Calculations on WCdCa2O6 (R3, #146) with PET-OMat-S (machine-learned potential) yield a lowest zone-center optical phonon frequency (negative if imaginary) of 106.7 cm^-1.
Calculations on ZnMo2Ti3 (Cmmm, #65) with DFT (PBEsol) yield a density of states within about 0.2 eV of the Fermi energy of 0.882 states/eV per atom, a Hill-averaged shear modulus GH of 60.44 GPa, an aggregate Young's modulus Y (VRH) of 161.2 GPa, an intraband plasma frequency ωp (isotropic average) of 4.895 eV, a direction-averaged ρλ of 8.680 10⁻¹⁶ Ω m² and a Voigt-Reuss-Hill Poisson ratio ν_VRH of 0.333.